According to PBEsol on HSE06 geometries, the Fe$_\text{i}$-H$_\text{i}$ complex in Si (charge +1, spin 1, about Cs symmetry, nucleus: Fe with 9 Si at 2.30 to 2.83 Å, part of the defect and with the most spin) has a net spin on the atom (in its Voronoi cell) of 1.750 electrons.
According to DD-PBE0 on HSE06 geometries, O on C's site in 4H-SiC (P63mc) (4H polytype, charge +1, spin 1/2, on the hexagonal site of C, about Cs symmetry, nucleus: Si with 4 C at 1.88 to 1.89 Å, 3.09 Å from the atom with the most spin, mean of 2 alike) has a net spin on the atom (in its Voronoi cell) of 0.012 electrons.
According to DD-PBE0 on HSE06 geometries, the point defect La$_\text{Hf}$ in monoclinic HfO$_{2}$ (P2$_{1}$/c) (charge +2, spin 3/2, about C1 symmetry, nucleus: Hf with 7 O at 2.05 to 2.18 Å, 7.05 Å from the atom with the most spin) (remark: a lower, rearranged state exists) has a net spin on the atom (in its Voronoi cell) of -0.022 electrons.